Simulation summary

tetragonal CaRuIrSi₂(100) in I4̄m2, 4.1 Å slab; r2SCAN+SOC; density of states within about 0.2 eV of the Fermi energy 0.644 states/eV per atom
HfNb4N5 in I4/m, (100) surface, 14.1 Å film; r2SCAN meta-GGA; density of states within about 0.2 eV of the Fermi energy 0.299 states/eV per atom
monoclinic La₈Ag₂Al(110) in C2/m, 9.8 Å slab; BLYP; density of states within about 0.2 eV of the Fermi energy 1.374 states/eV per atom
monoclinic Sc₃GeTe₂(010) in C2/c, 18.1 Å slab; SOGGA; density of states within about 0.2 eV of the Fermi energy 0.477 states/eV per atom
monoclinic Pt₃S₂Se₂Te₂ in Cm; OFR2; density of states within about 0.2 eV of the Fermi energy 0.272 states/eV per atom
hexagonal ZrAu₂Al(101̄0) in P6₃/mmc, 7.6 Å slab; MS-B86bl; density of states within about 0.2 eV of the Fermi energy 0.657 states/eV per atom
monoclinic ordered In₀.₅Al₀.₅P₀.₅Sb₀.₅(010) in P2₁/m, 9.9 Å slab; DFT (PBEsol); density of states within about 0.2 eV of the Fermi energy 0.324 states/eV per atom
monoclinic V₂CuGa(010) in P2₁/m, 4.7 Å slab; HSE06 hybrid DFT; density of states within about 0.2 eV of the Fermi energy 0.425 states/eV per atom
V2WSi2 in P4/mbm, (100) surface, 9.7 Å film; N12; density of states within about 0.2 eV of the Fermi energy 0.782 states/eV per atom
Hf2Ti3Ge4 in P21/c, (010) surface, 6.8 Å film; DFT (PBEsol); density of states within about 0.2 eV of the Fermi energy 0.954 states/eV per atom
trigonal SrLaCu₂Sb₂(112̄0) in P3̄m1, 6.6 Å slab; r2SCAN+SOC; density of states within about 0.2 eV of the Fermi energy 0.452 states/eV per atom
Pt5Ag in Cmmm, (100) surface, 7.9 Å film; HSE06 hybrid DFT; density of states within about 0.2 eV of the Fermi energy 0.816 states/eV per atom